PBEsol predicts that the Fe-Co-Pd compound Fe4CoPd5 (#123) has a theoretical E_g of 0.0 eV. LAK predicts that FeNiSbI (#156) has a theoretical E_g of 0.0 eV. Experiment gives Si0.5Ge0.5 (alloy, amorphous) an optical gap of 1.45 eV (film, hydrogenated a-Si,Ge:H, about 50 at.% Ge, glow discharge, Tauc plot). LDA gives SiGe (#51) ((010)-plane biaxial strain: +3%) a theoretical E_g of 0.0 eV. AM05 predicts that Al2AsP (#160) ((11-20)-plane biaxial strain: +0.5%) has a theoretical E_g of 1.2 eV. WC predicts that HfSi2O6 (#21) has a theoretical E_g of 5.1 eV. PBEsol predicts that Ba2LaSbO6 (#12) has a theoretical E_g of 4.0 eV. PBE predicts that the hafnium platinum silicide HfPtSi (#216) (at 16 GPa) has a theoretical E_g of 1.4 eV. PBE predicts that CaMn2PAs (#156) (at 2 GPa) has a theoretical E_g of 0.0 eV. PBE+D4 gives InAl3N4 (P3m1) a theoretical E_g of 1.4 eV. HSE06@PBE predicts that Zn4SSeTe2 (#6) (at 1.5 GPa) has a theoretical E_g of 1.7 eV. RPBE predicts that Sn3GeSi8 (#8) (+2% uniaxial strain parallel to [010]) has a theoretical E_g of 0.0 eV. PBEsol gives the Mo-Pt compound Mo2Pt3 (#164) a theoretical E_g of 0.0 eV. As measured, TiO2 (P42/mnm) has a band gap of 3.1 eV (rutile, nominal reported gap). PBEsol gives rutile titanium(IV) oxide (#136) a theoretical E_g of 1.8 eV. HSE06@PBE predicts that BaCaHf2O6 (P4/mmm) has a theoretical E_g of 5.4 eV. LDA gives GeScSb3S7 (#156) (-1% uniaxial strain parallel to [0001]) a theoretical E_g of 0.4 eV. PBEsol predicts that the palladium cobalt silicide PdCoSi2 (#26) has a theoretical E_g of 0.0 eV. rev-vdW-DF2 gives Zr3S2Se4 (P-3m1) (on the lattice of Pt3S2Se4) a theoretical E_g of 0.0 eV. HSE06@PBE gives InBAlN3 (#4) (-1.2% uniaxial strain parallel to [010]) a theoretical E_g of 3.5 eV. In experiments on unstrained AlAs (F-43m), the band gap is 2.17 eV (300 K, indirect). PW91 predicts that wurtzite AlAs (P63mc) (-2.4% uniaxial strain along [11-20]) has a theoretical E_g of 1.6 eV. GW (G0W0 from PBE) gives AlYO3 (P3m1) (at 6 GPa) a theoretical E_g of 4.8 eV. revPBE gives the Ni-Mg-Pb compound Ni4MgPb (#187) (at 10 GPa) a theoretical E_g of 0.0 eV. HSE06@PBE gives Ge3Sn3N8 (P-6) (+1.2% biaxial strain in the (0001) plane) a theoretical E_g of 1.6 eV. LDA predicts that InGa3Se2S2 (#156) ((0001) plane strained biaxially by -2.25%, remaining dimensions unchanged) has a theoretical E_g of 1.1 eV. In experiments on unstrained BP (zinc blende, F-43m), the band gap is 2.0 eV. r2SCAN predicts that zinc-blende BP (F-43m) (-1% uniaxial strain along [110]) has a theoretical E_g of 1.3 eV. PBEsol predicts that Sr2FeO3F (#129) (alternating spin-up and spin-down (001) planes) has a theoretical E_g of 0.0 eV. HSE06@PBE gives an atomically thin sheet of ZrSSe (under an in-plane biaxial strain of -1.5%) a theoretical E_g of 1.5 eV. r2SCAN predicts that AlB3N2As2 (#25) (at 4 GPa) has a theoretical E_g of 0.6 eV. PBEsol gives a sheet of SnGeSe2 a theoretical E_g of 0.8 eV. As measured, unstrained AlN (adamantine, P63mc) has a band gap of 6.2 eV (300 K). GW (G0W0 from PBE) predicts that aluminium nitride ((0001)-plane biaxial strain: -1.5%) has a theoretical E_g of 5.8 eV. Measurements on CsCuCl3 (hexagonal, P6122) find an optical gap of 2.2 eV (film, 298 K, direct, UV-Vis Tauc plot). BLYP+D3 gives CsCuCl3 (C2221) (-0.5% biaxial strain in the (001) plane) a theoretical E_g of 0.2 eV. GW (G0W0 from PBE) predicts that the indium gallium aluminum nitride InGaAl2N4 (#82) (at 10 GPa) has a theoretical E_g of 3.7 eV. PBEsol predicts that GeHfO4 (#216) has a theoretical E_g of 4.6 eV.